Simulation summary

PbFCl-type HoSF, at 300 K; r2SCAN; size of cubic forces relative to harmonic forces in per cent for classical thermal motion 14; percentage share of four-phonon interactions in the scattering of heat-conducting phonons 6; percentage contribution of tunneling to thermal conductivity 4
MnInCr4Se8 in F-43m, at 600 K; r2SCAN; size of cubic forces relative to harmonic forces in per cent for classical thermal motion 27; percentage share of four-phonon interactions in the scattering of heat-conducting phonons 9; percentage contribution of tunneling to thermal conductivity 7
La3InS6 in P21212, at 600 K; r2SCAN; size of cubic forces relative to harmonic forces in per cent for classical thermal motion 25; percentage share of four-phonon interactions in the scattering of heat-conducting phonons 10; percentage contribution of tunneling to thermal conductivity 38
BaMgO2 in P3121, at 300 K; r2SCAN; size of cubic forces relative to harmonic forces in per cent for classical thermal motion 17; percentage share of four-phonon interactions in the scattering of heat-conducting phonons 7; percentage contribution of tunneling to thermal conductivity 10
americium oxybromide in P4/nmm, at 600 K; r²SCAN+rVV10; size of cubic forces relative to harmonic forces in per cent for classical thermal motion 22; percentage share of four-phonon interactions in the scattering of heat-conducting phonons 20; percentage contribution of tunneling to thermal conductivity 4
lithium manganese orthosilicate in Pc, at 600 K; r²SCAN+U; size of cubic forces relative to harmonic forces in per cent for classical thermal motion 24; percentage share of four-phonon interactions in the scattering of heat-conducting phonons 10; percentage contribution of tunneling to thermal conductivity 14
BiGa2S4 in P4/nnc, at 300 K; r2SCAN; size of cubic forces relative to harmonic forces in per cent for classical thermal motion 17; percentage share of four-phonon interactions in the scattering of heat-conducting phonons 7; percentage contribution of tunneling to thermal conductivity 4
CaMg2Ga2N4 in Cm, at 300 K; r2SCAN; size of cubic forces relative to harmonic forces in per cent for classical thermal motion 16; percentage share of four-phonon interactions in the scattering of heat-conducting phonons 5; percentage contribution of tunneling to thermal conductivity 2
γ-tellurium dioxide, at 300 K; r2SCAN; size of cubic forces relative to harmonic forces in per cent for classical thermal motion 15; percentage share of four-phonon interactions in the scattering of heat-conducting phonons 11; percentage contribution of tunneling to thermal conductivity 8
SrGa2P2 in R-3m, at 300 K; r2SCAN; size of cubic forces relative to harmonic forces in per cent for classical thermal motion 18; percentage share of four-phonon interactions in the scattering of heat-conducting phonons 7; percentage contribution of tunneling to thermal conductivity 1
SrSiO3 in Pm-3m, at 300 K; r2SCAN; size of cubic forces relative to harmonic forces in per cent for classical thermal motion 11; percentage share of four-phonon interactions in the scattering of heat-conducting phonons 5; percentage contribution of tunneling to thermal conductivity 3
CdAlSbSe in R3m, at 600 K; r²SCAN+rVV10; size of cubic forces relative to harmonic forces in per cent for classical thermal motion 27; percentage share of four-phonon interactions in the scattering of heat-conducting phonons 32; percentage contribution of tunneling to thermal conductivity 2
GaZrSbO6 in P42nm, at 600 K; r2SCAN; size of cubic forces relative to harmonic forces in per cent for classical thermal motion 19; percentage share of four-phonon interactions in the scattering of heat-conducting phonons 8; percentage contribution of tunneling to thermal conductivity 17
Cr2VS4 in C2/m, at 300 K; r2SCAN; size of cubic forces relative to harmonic forces in per cent for classical thermal motion 16; percentage share of four-phonon interactions in the scattering of heat-conducting phonons 4; percentage contribution of tunneling to thermal conductivity 1
YCrIrO6 in P-31c, at 300 K; r²SCAN+U; size of cubic forces relative to harmonic forces in per cent for classical thermal motion 16; percentage share of four-phonon interactions in the scattering of heat-conducting phonons 3; percentage contribution of tunneling to thermal conductivity 3
cubic yttrium oxyfluoride in F-43m, at 300 K; r2SCAN; size of cubic forces relative to harmonic forces in per cent for classical thermal motion 15; percentage share of four-phonon interactions in the scattering of heat-conducting phonons 5; percentage contribution of tunneling to thermal conductivity 3